At the revTPSS level, VZrSi in P4/nmm, #129 (remark: doubtful: it includes the strain energy of another functional's geometry) shows a heat of formation of -0.8 eV/atom. According to vdW-DF2, Ba2Mg2P2O in I4/mmm has a heat of formation of -1.6 eV/atom.